Crystal & Case & Theory & Remark & Result \\
\hline
amorphous indium gallium zinc oxide with an atomic ratio of In:Ga:Zn = 1:2:1 & Ga atom (neighbours O at 1.81, 1.84 and 1.86 Å; nearest metal Zn at 2.86 Å; 3.18 Å from the defect) with the most spin in its sphere at an O vacancy holding one H (charge 0; as H on metal; the missing O was bonded to 1 In, 1 Ga and 1 Zn; nearest metals Ga at 1.8 Å, In at 2.1 Å, Zn at 2.5 Å, Ga at 2.9 Å and Zn at 3.1 Å) & LAK on r2SCAN geometries & not checked against measurements; a learned potential made the glass; it may ionize in a larger cell; the isotropic part lacks core polarization; this form is never the stable one in HSE06 & A_iso(⁶⁹Ga) 1129 MHz; principal ⁶⁹Ga hyperfine coupling constant of smallest magnitude 1067 MHz; ⁶⁹Ga hyperfine principal value (intermediate in magnitude) 1071 MHz; principal ⁶⁹Ga hyperfine coupling constant of largest magnitude 1249 MHz \\
amorphous indium gallium zinc oxide with an atomic ratio of In:Ga:Zn = 1:4:1 & In atom (neighbours O at 2.03, 2.05, 2.08, 2.34 and 2.42 Å; nearest metal Ga at 3.02 Å; 4.96 Å from the defect) at an O vacancy (charge +1; the missing O was bonded to 1 Ga and 2 Zn; nearest metals Ga at 1.8 Å, Zn at 2.0 Å, Zn at 2.3 Å, Ga at 3.2 Å and Ga at 3.5 Å) & LAK on r2SCAN geometries & a learned potential made the glass; this form is never the stable one in HSE06 & s contribution to the local spin moment in the PAW sphere 0.005 electrons; p spin population ρ_p inside the atom's PAW sphere 0.003 electrons; on-site d spin population (PAW sphere) 0.001 electrons \\